compound, symmetry, method, density-of-states mass of the electrons [mₑ], electron mass in the lightest direction [mₑ], electron mass in the heaviest direction [mₑ], electrons' distance to the next band at their edge [eV], density-of-states mass of the holes [mₑ], hole mass in the lightest direction [mₑ]
LiLu2CuTe4, "P21/m, #11", r²SCAN+rVV10, 1.59, 0.34, 2.36, 0.14, 0.67, 0.29